| crystal | system | method | largest Cl-Sc-O angle [degrees] |
|---|---|---|---|
| gaseous ScCl3(OH2)⁺ | doublet, cation of: aquatrichloroscandium | ωB97X-D3(BJ) | 115 |